Calculations on Li5InO4 in C2/m with DFT-PBEsol yield a hole conductivity effective mass (directional harmonic mean) of 1.027 m0, a G$_{Hill}$ of 33.85 GPa, a Young's modulus E in the Hill approximation of 88.27 GPa, a ν$_{H}$ of 0.304 and an isotropic aggregate V$_{P}$ of 5.999 km s⁻¹.

Calculations on Mg$_{3}$ZnSe$_{2}$Te$_{2}$ in R3m with PET-OMat-S+D3(BJ) (machine-learned potential) (remark: without LO-TO splitting) yield a highest Γ-point phonon frequency of 319 cm-1.

With DFT-PBEsol, we obtain for Li$_{2}$SnGeAs$_{2}$ in P1 an enthalpy of formation of -0.24 eV/atom.

Calculations on AgCuIn$_{2}$Te$_{4}$ in I$\bar{4}$2m with rev-vdW-DF2 (remark: without LO-TO splitting) yield a highest Γ-point phonon frequency of 169 cm-1.